Computed values

Crystal  Space group  Functional  Electron mean free path due to electron-phonon scattering at 300 K [nm]  Phonon contribution to the electrical resistivity at 300 K [μΩ-cm]
MoMn2B4  Immm  phonons alone in PBEsol, with the spins held in order, at 300 K  15.1  13.12